First-principles data

Crystal	Space group	System	measured	Method	Remark	Result
Cd4HgZnS6	P3m1	-	-	B3LYP	-	theoretical energy gap 2.04 eV
LiBi4Nb3O14	C2/c	+4.5% shear strain between [001] and [010]	-	DFT-PBEsol	-	hole effective mass mh* harmonically averaged over directions 1.216 m_e; ΔE vs. the undeformed cell 4.782 meV per atom; shear stress τ 2.527 GPa
MgSe2	P-3m1	-	-	DFT (LDA)	-	theoretical energy gap 0.00 eV
Hf2Ge	I4/mcm	uniaxial strain ε = -3% along [110]	-	vdW-DF3-opt1	-	cell volume per atom 18.5 Å³ per atom
ZnNaRbS2	C2/c	-	-	DFT (r2SCAN)	-	average electron effective mass 0.29 m_e
Cu2ZnGeS4 (CZGeS)	Ama2	biaxial ε∥ = -1%, (001) plane	unstrained Cu2ZnGeS4 (phase not stated): refractive index 2.65 (at 886 nm, at photon energy 1.4 eV)	hybrid DFT (HSE06)	-	threshold energy for strong absorption (10 per micrometer) 2.865 eV; optical reflectivity at a wavelength of 589 nm 21.38 %; 589 nm refractive index 2.717; Im(ñ) at 589 nm 0.091; 193 nm refractive index 2.576; Im(ñ) at 193 nm 1.325
PdV2Se6	C2/m	-	-	optPBE-vdW	doubtful: it includes the strain energy of another functional's geometry	formation enthalpy -0.52 eV atom⁻¹
Hf2Y4As5P	Cm	uniaxial strain ε = +2.4% along [010]	-	DFT (r2SCAN)	-	cell volume per atom 22.6 Å³ per atom
Na2CdSTe	P3m1	-	-	DFT-PBEsol	-	elastic stiffness c33 33.99 GPa; elastic stiffness c44 14.31 GPa; νH 0.287; longitudinal sound velocity vl (polycrystalline) 3.384 km/s; polycrystalline shear wave velocity 1.851 km/s; elastic Debye temperature θD 207.9 K
Ca3AsBrCl2	P4/mmm	lattice fixed to that of Ca3PBrCl2	-	WC	-	theoretical energy gap 1.48 eV
VHfO4	C2/m	-	-	DFT (r2SCAN)	doubtful	average electron effective mass 4.19 m_e
SnGe2SiO8	Cmmm	uniaxial strain ε = +0.8% along [010]	-	DFT-PBEsol	-	hole effective mass mh* harmonically averaged over directions 1.400 m_e; ΔE vs. the undeformed cell 0.672 meV per atom; uniaxial stress (+ tensile, − compressive) 3.261 GPa